1. rhombohedral Mn6 O8 Zr1 (R-3m): PBE+U V/N 12.3 Å3/atom
2. tetragonal ordered Hf0.5Ti0.5O2 (I-4m2), under uniaxial strain of +2% in the [001] direction: GW (G0W0 from PBE) calculated lowest direct bandgap 4.320 eV